monoclinic Tl4SiGe3P4 (Cm, No. 8)
functional: PBEsol
theoretical band gap: 0.00 eV

tetragonal Cd3Ir2Ag (P4/mmm, No. 123)
functional: HSE06
theoretical band gap: 0.00 eV